{"compound": "ScTe", "space_group": "#194", "method": "WC", "remark": "without LO-TO splitting", "highest Γ-point phonon frequency [1/cm]": 231}